CoAuAl3 [#156], (11-20) slab, 6.1 Å thick layer by DFT (LDA) => mean distance to the nearest neighbour 2.420 Å, distance between the film's outermost nuclei 4.253 Å, shortest distance between two atoms 2.314 Å
CdAs, (010)-oriented film, ≈8 Å thick, As → P substitution at the outermost As sites by DFT-PBEsol => ionization potential 4.75 eV
Mn2CoAu [#123] by SevenNet-0 (machine-learned potential) (remark: not the ground state; doubtful: it relaxed to a cell whose proportions differ from the given one's by over 8%) => elastic constant C44 59.80 GPa, Poisson's ratio (Hill average) 0.382, longitudinal speed of sound in a polycrystal 4.677 km/s, transverse speed of sound in a polycrystal 2.047 km/s, elastic Debye temperature 283.1 K
CsCl-type ScAg, neutral Vac_Ag center, cell size N_atoms = 32 by DFT-PBE => density of states within about 0.4 eV of the Fermi level 1.044 states/eV per atom
AlVSe2S2 [#6] by PBE+D3(BJ) => density of states within about 0.2 eV of the Fermi level 0.405 states/eV per atom, spin polarisation near the Fermi level 35.89 %, largest spin moment on one atom 0.338 μB
Nb3Al5 [Pmmm], neutral Al vacancy (site 2 of 4), 32-atom cell, Nb-rich by PET-OMAD-S (machine-learned potential) => formation energy 1.14 eV
Zr3Ni3Sb4 [#220], neutral Sb_i center, cell size N_atoms = 40 by DFT-r2SCAN => largest shift of a host atom 1.245 Å
TaN [#189], (10-10) slab, 12.1 Å thick layer by DFT-PBE => surface energy 2.67 J/m2
ordered GaP0.25As0.5Sb0.25 [#111] by PET-OMat-S (machine-learned potential) => volume 24.6 Å³/atom
MgCo2O4 [#63] by HSEsol => calculated band gap 2.83 eV
ordered Si0.5Ge0.5 [#44], (100) slab, 5.9 Å film with H-terminated surfaces by DFT-PBE (remark: doubtful: it includes the strain energy of another functional's geometry) => surface energy relative to the bulk and H2 molecules 0.125 J/m²
Na5MnO4 [#31], N_O center (site 1 of 3), x_N = 12.5% by DFT-PBE => net spin moment of the cell 7 μB, largest spin moment on one atom 2.784 μB
C49 TiSi2 [#63], (001) slab, 8.9 Å thick layer by DFT (LDA) (remark: doubtful: it includes the strain energy of another functional's geometry) => surface energy 1.99 J/m2
PtAgIrAu3 [#99] by DFT (LDA) => density 19.02 g/cm³, mean distance to the nearest neighbour 2.744 Å, lattice constant a 2.778 Å, lattice constant c 12.29 Å, mean distance from Ag to its 12 nearest neighbours 2.823 Å, mean distance from Ir to its 12 nearest neighbours 2.759 Å
Ca6SiCO2 [#225] by MS2 (remark: doubtful: it includes the strain energy of another functional's geometry) => formation energy -1.04 eV/atom
YCuAs2 [P4/nmm], (100) surface, 3.9 Å film by vdW-DF => work function 4.16 eV